Hf6Si2P in P-62m, (10-10) surface, thickness t = 18.6 Å | hybrid DFT (HSE06) | WF: 3.93 eV
HgYb in Pm-3m, (110) surface, thickness t = 13.0 Å | DFT (r2SCAN) | WF: 3.33 eV
Ag4Zr, (001) slab, ~14 Å thick ({110} of the parent cubic lattice) | MS0 | WF: 3.45 eV
InAu4Sc5 in P4/mmm, (101) surface, thickness t = 13.2 Å | hybrid DFT (HSE06) | WF: 3.65 eV
La3B4 in Immm, (100) surface, thickness t = 7.9 Å | hybrid DFT (HSE06) | WF: 2.45 eV
CuAg4 in Cmcm, (100) surface, thickness t = 5.9 Å | DFT (r2SCAN) | WF: 4.26 eV
Co5Fe4 in I4/mmm, (110) surface, thickness t = 11.9 Å | DFT (r2SCAN) | WF: 4.86 eV
La2PdCuGe2 in P-6m2, (11-20) surface, 4.3 Å film | DFT (r2SCAN) | WF: 3.79 eV
InZn3 in Cmcm, (110) surface, thickness t = 9.7 Å | v2-sregTM | WF: 4.04 eV
ScYO2 in R-3m, (10-10) surface, thickness t = 10.2 Å | DFT (r2SCAN) | WF: 3.02 eV
NiVGe in P2_1/m, (010) surface, thickness t = 8.1 Å | HSEsol+SOC | WF: 4.70 eV
AlHf2N MAX phase in P6_3/mmc, (10-10) surface, thickness t = 13.7 Å | DFT (PBEsol) | WF: 3.89 eV
Al3Au3La, (100) slab, ~9 Å thick, indexed on the ordered crystal's axes, outermost Al replaced by Ga | DFT (r2SCAN) | WF: 4.04 eV
UPt3 in P63/mmc, (0001) surface, 7.4 Å film | HISS (remark: doubtful) | WF: 4.52 eV
Ni2CoMoSi5 in Imm2, (100) surface, thickness t = 7.6 Å | DFT (LDA) (remark: doubtful) | WF: 4.75 eV
IrV2Ti in F-43m, (110) surface, thickness t = 4.3 Å | hybrid DFT (HSE06) | WF: 4.49 eV